DFT results

crystal & functional & remark & result \\
\hline
symmetric Σ57 (227) tilt boundary about [1-10] in bcc-W & PBEsol & the same calculation in r2SCAN missed its lab check & grain-boundary energy, γGB 2.675 J/m² \\
the asymmetric 27.8° grain boundary (2 -8 7)/(-10 4 1) (Σ13) in L12 Al3Sc & r2SCAN & not checked against measurements & grain-boundary energy γGB 1.06 J/m² \\
Σ7 (321)[-111] symmetric tilt grain boundary in rock-salt TiC & r2SCAN & not checked against measurements & grain-boundary energy γGB 2.554 J/m²; excess volume per unit interface area 0.33 Å \\
Σ19 [1-10] symmetric tilt grain boundary with (116) boundary planes in NiAl (CsCl structure) & PBEsol & not checked against measurements & grain-boundary energy, γGB 1.080 J/m² \\